Calculated properties

At the ωB97X-D3(BJ) level, the gas-phase protolysis BBr3 + HN(CH3)2 → BBr2N(CH3)2 + HBr shows a B-N distance (new bond, first product) of 1.39 angstrom, a BO_Mayer(B–N) of the new bond in product 1 of 1.54, a Hirshfeld partial charge on the B atom of the first product of 0.12 e, a r(H–Br) for the bond formed in the second product of 1.42 angstrom and a Mayer's bond order for the new hydrogen-bromine bond in the second-listed product of 0.99.

According to B3LYP-D4/C-PCM, the fourth transition state in the aqueous cleavage of the B-N bond of B(NH2)2-NHB(NH2)2 (a cluster model of boron nitride) by acid hydrolysis with H3O⁺ (3 further explicit waters, etchant at 1 mol/L, associative path; at this point: H transfer) has a boron–nitrogen separation along the bond to the leaving group of 1.552 angstrom and an imaginary-mode frequency ν$_{i}$ (magnitude) of 688 cm-1.